Simulation summary

Formula  System  Method  Remark  ω$_{harm}$ [cm-1]
H-terminated Si(110) (apart from the reaction site)  band of the scissor of SiH2 bonded to Cl and Si (one mode per cell) at the reacting site after the step SiH2Cl2(g) → SiH2Cl* + Cl* (at two bonded surface atoms (bare Si and bare Si)), cell area 1.3 nm²  rev-vdW-DF2  the product may have lower forms  884